PdRuHf2As2 in I-42d by DFT-r2SCAN → magnetic moment per atom 0.0 μ_B/atom
Sr5N3 in Cmcm by r²SCAN+rVV10 (remark: the magnetic order is undecided) → magnetic moment per atom 0.1 μ_B/atom
MgCuBa2O2SeF in P4/nmm by HSE06+D3 → magnetic moment per atom 0.0 μ_B/atom
Bi2Se in P-3m1 by r²SCAN+D4 → magnetic moment per atom 0.0 μ_B/atom
Ge2WO2F6 in Pc by r²SCAN+rVV10 → magnetic moment per atom 0.0 μ_B/atom
KF·4H2O in P2_1/c by r²SCAN+rVV10 → magnetic moment per atom 0.0 μ_B/atom
delafossite CuPrO2 by DFT-r2SCAN (remark: 4f moments left out) → magnetic moment per atom 0.0 μ_B/atom
Ti2GeMoP6O24 in R3 by r²SCAN+U+rVV10 → magnetic moment per atom 0.0 μ_B/atom
Mo3Ti2HfC6 in P6_322 by DFT-r2SCAN → magnetic moment per atom 0.0 μ_B/atom
Nb2O5 in I4/m by DFT-r2SCAN → magnetic moment per atom 0.0 μ_B/atom
TaMgAs2 in P6_3/mmc by DFT-r2SCAN → magnetic moment per atom 0.0 μ_B/atom
InNi3GeS2 in R-3m by DFT-r2SCAN → magnetic moment per atom 0.0 μ_B/atom
Ta4K3N8 in P-4 by DFT-r2SCAN (remark: the magnetic order is undecided) → magnetic moment per atom 0.1 μ_B/atom
Ti4Au2N3 in R-3m by DFT-r2SCAN → magnetic moment per atom 0.0 μ_B/atom
GaMgF5 in C2/c by DFT-r2SCAN → magnetic moment per atom 0.0 μ_B/atom
HfSc8B12N2F in R3m by DFT-r2SCAN (remark: the magnetic order is undecided) → magnetic moment per atom 0.0 μ_B/atom
CrTiO5 in Pnma by DFT-r2SCAN → magnetic moment per atom 0.0 μ_B/atom
Li6CuAl2 in R-3m by DFT-r2SCAN → magnetic moment per atom 0.0 μ_B/atom
Pd8Zr33N30 in I4/mmm by DFT-r2SCAN → magnetic moment per atom 0.0 μ_B/atom
RhY6Se5 in C2/m by DFT-r2SCAN (remark: the magnetic order is undecided) → magnetic moment per atom 0.0 μ_B/atom
CdAu2Pt2 in R-3m by DFT-r2SCAN → magnetic moment per atom 0.0 μ_B/atom
Zr6AcLa7N14 in R-3 by DFT-r2SCAN → magnetic moment per atom 0.0 μ_B/atom
GaLiTe2 in R32 by r²SCAN+rVV10 → magnetic moment per atom 0.0 μ_B/atom
GaTe3 in P-3m1 by r²SCAN+D4 → magnetic moment per atom 0.0 μ_B/atom